Q: What does HSE06 on r²SCAN geometries give for an In atom (bonded to 6 O at 2.08 to 2.54 Å) in a-InGaZnO₄ at a low density of 4.75 g/cm³ (sample 4, generated by quenching, no defect introduced) (remark: such values missed their lab check, which had only other elements; a learned potential made the glass)?
A: The ¹¹⁵In quadrupolar coupling constant C_Q is -164 MHz.